Within r2SCAN meta-GGA, Pt2Ni6Zr (space group Immm) is found to have a mean Ni–neighbor distance (12 nearest neighbors) of 2.615 angstrom.
Within r2SCAN meta-GGA, NiCu5Pt4Ir4 (space group P1) is found to have a mean Ni–neighbor distance (12 nearest neighbors) of 2.661 angstrom.
Within r2SCAN meta-GGA, Ru2Ni2W (space group C2/m) is found to have a mean Ni–neighbor distance (12 nearest neighbors) of 2.622 angstrom and a mean Ru–neighbor distance (12 nearest neighbors) of 2.635 angstrom.
Mn3Fe9CoNi2 (space group Cm) was studied in DFT (PBEsol) (remark: doubtful), where its mean Ni–neighbor distance (12 nearest neighbors) equals 2.450 angstrom and its mean Co–neighbor distance (12 nearest neighbors) equals 2.447 angstrom.
CdZnPd2PtNiSc2 (space group I212121) was studied in r2SCAN meta-GGA, where its mean Ni–neighbor distance (12 nearest neighbors) equals 2.823 angstrom.
Ni3PdCu (space group Cmcm) was studied in DFT (PBEsol), where its mean Ni–neighbor distance (12 nearest neighbors) equals 2.530 angstrom.
Within r2SCAN meta-GGA, WNiRu3 (space group Cm) is found to have a mean Ni–neighbor distance (12 nearest neighbors) of 2.667 angstrom and a mean Ru–neighbor distance (12 nearest neighbors) of 2.673 angstrom.
Ni3Co2V4 (space group Fmm2) was studied in r2SCAN meta-GGA, where its mean Ni–neighbor distance (12 nearest neighbors) equals 2.517 angstrom.